Computed values

intermetallic Y4Zn3Ga [R-3m] / DFT-r2SCAN / ρ: 5.684 g/cc / ⟨dNN⟩: 3.062 Å / unit cell dimension a: 5.041 Å / unit cell dimension c: 24.75 Å / mean interatomic distance between yttrium and its 8 nearest neighbouring atoms: 3.089 Å
CuAg3Hg2Si2S8 [P1] / DFT-HSE06 / ρ: 5.252 g/cc / ⟨dNN⟩: 2.271 Å / unit cell dimension a: 6.537 Å / unit cell dimension b: 6.903 Å / unit cell dimension c: 7.714 Å / mean interatomic distance between copper and its 4 nearest neighbouring atoms: 2.368 Å
intermetallic TaMoNb4W10 [Amm2] / DFT-r2SCAN / ρ: 15.68 g/cc / ⟨dNN⟩: 2.765 Å / unit cell dimension a: 6.409 Å / unit cell dimension b: 6.411 Å / unit cell dimension c: 12.82 Å / mean interatomic distance between tantalum and its 8 nearest neighbouring atoms: 2.783 Å
MgCd3Cu6Si2 [P3m1] / DFT-r2SCAN / ρ: 7.668 g/cc / ⟨dNN⟩: 2.576 Å / unit cell dimension a: 5.051 Å / unit cell dimension c: 7.832 Å / mean interatomic distance between magnesium and its 16 nearest neighbouring atoms: 2.938 Å / mean interatomic distance between cadmium and its 16 nearest neighbouring atoms: 2.946 Å
nickel palladium germanide Ni3PdGe4 [Cc] / DFT-r2SCAN / ρ: 8.464 g/cc / ⟨dNN⟩: 2.367 Å / unit cell dimension a: 6.984 Å / unit cell dimension b: 10.87 Å / unit cell dimension c: 6.867 Å / lattice angle β of the conventional cell: 120.4 °
TiMo2Si2Ge4 [C2] / DFT-r2SCAN / ρ: 7.378 g/cc / ⟨dNN⟩: 2.587 Å / unit cell dimension a: 4.816 Å / unit cell dimension b: 8.294 Å / unit cell dimension c: 6.609 Å / lattice angle β of the conventional cell: 90.03 °
hafnium tantalum tungsten carbide HfTa2WC4 [P2/m] / DFT-r2SCAN / ρ: 14.33 g/cc / ⟨dNN⟩: 2.220 Å / unit cell dimension a: 5.483 Å / unit cell dimension b: 3.164 Å / unit cell dimension c: 10.48 Å / lattice angle β of the conventional cell: 100.1 °
L12 TaRh3 / DFT-PBEsol / ρ: 14.29 g/cc / ⟨dNN⟩: 2.720 Å / mean interatomic distance between tantalum and its 12 nearest neighbouring atoms: 2.720 Å